{"compound": "diffusion of the pair of substitutional Sb and a vacancy on Si sites along the (131) twin boundary in C54 TiSi2", "system": "with a the shortest axis and c the longest", "method": "RPBE", "remark": "not checked against measurements", "segregation energy relative to the same defect in bulk TiSi₂ (negative = favourable) [eV]": -1.22}